Co diffusion along the (10-11)[1-210] symmetric tilt grain boundary in hcp Ru by r2SCAN (remark: this method missed its lab check) => migration energy of the Co–vacancy pair on Ru sites along [1-210] 1.92 eV, migration energy of the Co–vacancy pair on Ru sites along [10-1-2] 2.50 eV, migration energy of the Co interstitial or interstitialcy along [1-210] 0.84 eV, migration energy of the Co interstitial or interstitialcy along [10-1-2] 2.29 eV